Simulation summary

Within hybrid DFT (HSE06), As_P in rhombohedral GaAl₃P₃Sb (R3m) (x_As = 8.33%) is found to have a theoretical widest gap near the Fermi level of 1.204 eV and a theoretical gap between filled and empty levels of 1.204 eV.